Calculated properties

Task: estimate the LDA result for In2Se5 [C2/m].
Answer: average electron effective mass 0.18 m_0

Task: estimate the r2SCAN+D4 result for Fr5HF4 [I4/m].
Answer: cell volume per atom 29.6 Å^3/atom

Q: What does HSE06 give for Sb_Te in CdPb2SeTe2 [No. 164] (1 out of 8)?
A: The computed widest band gap in the vicinity of the Fermi level is 0.424 eV and the computed energy gap between occupied and unoccupied states is 0.000 eV.

Task: estimate the rSCAN result for VTaNb3N5 [No. 8] (remark: doubtful: it includes the strain energy of another functional's geometry).
Answer: formation energy from the elements -1.28 eV per atom